crystal & space group & case & method & result \\
\hline
PdZnO2 & R-3m & +1.8% shear strain between [1-100] and [0001] & MACE-MPA-0 (machine-learned potential) & elastic strain energy 0.326 meV atom⁻¹; shear component of the stress tensor 0.474 GPa \\
tetragonal NiVBaP2 & I-4m2 & -2% biaxial strain in the (001) plane & DFT-PBEsol & elastic strain energy 7.825 meV atom⁻¹; average in-plane stress (tensile positive) -3.241 GPa \\
monoclinic ordered Cu2Zn0.5Hg0.5GeSSe3 & Cm & +1.5% biaxial strain in the (001) plane & DFT (r2SCAN) & elastic strain energy 3.369 meV atom⁻¹; average in-plane stress (tensile positive) 1.721 GPa \\
monoclinic CdLi4N2 & C2/m & +2.4% biaxial strain in the (0001) plane, other dimensions held & MACE-MPA-0 (machine-learned potential) & elastic strain energy 5.001 meV atom⁻¹; average in-plane stress (tensile positive) 2.781 GPa \\
orthorhombic CoFeMn2 & Amm2 & -1% biaxial strain in the (001) plane & MEAM (force field) & elastic strain energy 1.700 meV atom⁻¹; average in-plane stress (tensile positive) -2.335 GPa \\
Zr3NiO & Cmcm & +1.5% biaxial strain in the (010) plane & DFT-PBEsol & elastic strain energy 6.209 meV atom⁻¹; average in-plane stress (tensile positive) 4.226 GPa \\
trigonal PbBa2Te3 & P-3m1 & -1% biaxial strain in the (0001) plane & PET-MAD-S 1.6 (machine-learned potential) & elastic strain energy 1.218 meV atom⁻¹; average in-plane stress (tensile positive) -0.484 GPa \\
GeSiO4 & P-421m & -0.8% biaxial strain in the (001) plane & PET-OMAD-S (machine-learned potential) & elastic strain energy 1.502 meV atom⁻¹; average in-plane stress (tensile positive) -3.575 GPa \\
trigonal Zn3Hg3Se4Te2 & P3m1 & +3% biaxial strain in the (0001) plane, other dimensions held & DFT-PBEsol & elastic strain energy 15.41 meV atom⁻¹; average in-plane stress (tensile positive) 3.057 GPa \\
monoclinic ordered Si0.5Ge2.5N4 & Pm & +5.4% shear strain between [001] and [010] & DFT-PBEsol & elastic strain energy 7.575 meV atom⁻¹; shear component of the stress tensor 3.659 GPa \\
Hg2Mg5S4Se3 & R3m & +4.5% biaxial strain in the (11-20) plane, other dimensions held & DFT (r2SCAN) & elastic strain energy 35.70 meV atom⁻¹; average in-plane stress (tensile positive) 4.692 GPa \\
beta-HgS & F-43m & +1.2% uniaxial strain along [110] & DFT-PBEsol & elastic strain energy 0.470 meV atom⁻¹; tension-positive uniaxial stress 0.530 GPa \\